Simulation summary

A neutral Si antisite on the W site in ZrWCoSi2 (space group I-4m2) (25 atoms per supercell) was studied in AM05, where its density of states N(E) averaged over approximately E_F ± 0.4 eV equals 0.811 states/eV per atom, its spin polarization P close to the Fermi level equals -9.13 %, its cell spin magnetic moment equals 3.159 μ_B and its maximum atom-resolved spin moment equals 1.454 μ_B.

La3In3Ga (space group P-1) was studied in OFR2, where its density of states N(E) averaged over approximately E_F ± 0.4 eV equals 0.855 states/eV per atom.